First-principles data

| Crystal | Space group | Case | Functional | Result |
|---|---|---|---|---|
| Ag2HgSiSeS3 | P1 | no spin | r2SCAN | mean atomic volume 23.1 Å³ per atom |
| Pd<sub>3</sub>In<sub>7</sub> | Im-3m | - | r2SCAN | net spin moment 0.00 μ_B/atom |
| TaVO<sub>4</sub> | Cmmm | - | HSE06 | theoretical minimum direct band gap 2.93 eV; ρ<sub>calc</sub> 7.40 g/cm3; signed distance to the hull of all other phases (positive above) 38 meV atom⁻¹ |
| Cd2ZnSe3 | Imm2 | - | r2SCAN+rVV10 | ΔE<sub>f</sub> -0.75 eV atom⁻¹ |
| SrTeS3 | Pna2_1 | - | r2SCAN | net spin moment 0.00 μ_B/atom |
| Ge<sub>3</sub>Te<sub>4</sub> | R-3m | - | r2SCAN+rVV10 | bulk modulus B<sub>0</sub> 38 GPa |
| delta-potassium hexafluoroaluminate | - | - | r2SCAN | bulk modulus B<sub>0</sub> 46 GPa |
| alpha-BaCu<sub>4</sub>S<sub>3</sub> | - | - | r2SCAN | theoretical band gap 0.94 eV |